the reaction MoCl4* + Al* → MoCl3* + AlCl* on the Mo(110) surface was studied in rev-vdW-DF2 (remark: this method puts whole depositions too far uphill), where its reaction energy (each species adsorbed separately) equals 0.58 eV. Within r²SCAN+rVV10//rev-vdW-DF2, the reaction CH3CH2CH2CH* → CH3CH2CH2C* + H* on Ru(10-15) (remark: not checked against measurements) is found to have a reaction energy (each species adsorbed separately) of -0.81 eV. The reaction [C2H2N3]* + HfCl4 → Cl* + [C2H2N3]HfCl3 at a full inhibitor layer of 1,2,4-triazole (bound by triazole + OH* → C2H2N3* + H2O; 3.4 per nm²) on amorphous SiO2 with 4.1 OH/nm² (1.45 nm² cell) was studied in rev-vdW-DF2//r²SCAN+rVV10 (remark: not checked against measurements; one patch of a glass that a learned potential made; the slab has a lower form), where its reaction energy (from the separated reactants to the adsorbed products) equals -0.56 eV and its reaction energy (from the separated reactants to the separated products) equals 0.23 eV. Within rev-vdW-DF2, H atom transfer from adsorbed H2O to the Al-terminated RuAl(100) surface, leaving OH* (remark: not checked against measurements) is found to have a reaction energy (each species adsorbed separately) of -0.96 eV. Within rev-vdW-DF2, Mo(CO)2(a) → Mo(CO)(a) + CO(a) at the Si-terminated Mo3Si(110) surface (remark: this method puts whole depositions too far uphill) is found to have a reaction energy (each species adsorbed separately) of 0.11 eV. Within rev-vdW-DF2, the reaction MoH2Cp2* + H* → MoH2(Cp)* + CpH* on Mo/N-terminated β-Mo2N(001) (remark: this method puts whole depositions too far uphill) is found to have a reaction energy (each species adsorbed separately) of -0.47 eV. The reaction MoCl5 → MoCl4* + Cl* at a full inhibitor layer of acetic acid (bound by AcOH + OH* → C2H3O2* + H2O; 4.5 per nm²), less one molecule per cell, on hydroxylated m-ZrO2(-111), bridging OH coverage 4.5 nm⁻² (1.33 nm² cell) was studied in r²SCAN+rVV10 (remark: not checked against measurements), where its reaction energy (from the separated reactants to the adsorbed products) equals -0.80 eV. Within rev-vdW-DF2//r²SCAN+rVV10, the reaction SiMe2(NMe2)2 → SiMe2(NMe2)* + NMe2* (SiMe2(NMe2)2 = bis(dimethylamino)dimethylsilane) on pristine W(110) (1.13 nm² cell) (remark: not checked against measurements) is found to have a reaction energy (from the separated reactants to the adsorbed products, with the surface annealed) of -2.93 eV. Within optB88-vdW//rev-vdW-DF2, the dissociation of adsorbed SiH2CH3 to adsorbed CH3 and SiH2 on Si-terminated HfSi(210) (lattice constants b < c < a) (remark: not checked against measurements) is found to have a reaction energy (each species adsorbed separately) of 0.67 eV. the reaction Ti(N(CH3)2)2CpN* → Ti(N(CH3)2)2(Cp)* + N* on N/Ti-terminated TiN(100) was studied in optB88-vdW//rev-vdW-DF2 (remark: this method puts whole depositions too far uphill), where its reaction energy (each species adsorbed separately) equals 1.58 eV. Within r²SCAN+rVV10, the reaction [C5H7O2]* + Ta(NMe2)5 → NMe2* + [C5H7O2]Ta(NMe2)4* (Ta(NMe2)5 = pentakis(dimethylamido)tantalum) at a full inhibitor layer of acetylacetone (enol) (bound by Hacac → C5H7O2* + ½ H2; 2.7 per nm²), less one molecule per cell, on pristine Cu(111) (1.48 nm² cell) (remark: not checked against measurements; a product has no bond to the surface, and might desorb) is found to have a reaction energy (from the separated reactants to the adsorbed products) of -1.83 eV. Ir(CH2CHCH2)(CO)2(a) → Ir(CO)2(a) + CH2CHCH2(a) on the iridium (111) surface was studied in optB88-vdW//rev-vdW-DF2 (remark: this method puts whole depositions too far uphill), where its reaction energy (each species adsorbed separately) equals 0.00 eV.